CH3NCH2 on N/Ti-terminated TiN(100) by rev-vdW-DF2 -> shortest N-Ti distance (adsorbate N, surface Ti) 2.23 Å, longest C-H bond length in the adsorbate 1.10 Å, longest C-N bond length in the adsorbate 1.46 Å
NH3 on unpassivated, bare Ti(0001), coverage 0.84 per nm², intact by r2SCAN+rVV10 (remark: the slab's magnetism is unchecked; the slab's magnetism is probably much exaggerated) -> shortest adsorbate–surface N–Ti distance 2.26 Å, largest Δr(N–H) upon adsorption 0.003 Å
SiMe3(NMe2) adsorbed on bare anatase TiO2(101), coverage 0.86 per nm², intact by r2SCAN+rVV10 -> shortest adsorbate–surface N–Ti distance 2.39 Å, largest Δr(Si–N) upon adsorption 0.088 Å, largest Δr(C–N) upon adsorption 0.036 Å, largest Δr(Si–C) upon adsorption -0.011 Å
NMe3 adsorbed on bare C54-TiSi2(001), coverage 0.64 per nm², intact by rev-vdW-DF2 (remark: the thin slab distorts; the surface is metastable, as it has a lower form) -> shortest adsorbate–surface N–Ti distance 2.41 Å